Within WC, Rb2AuI [Cmcm, #63] (remark: without LO-TO splitting) is found to have a highest zone-center phonon of 104 cm-1.

In2Ga5P7 [I-4m2, #119] was studied in PBEsol, where its transverse speed of sound in a polycrystal equals 3.210 km/s and its elastic Debye temperature equals 381.8 K.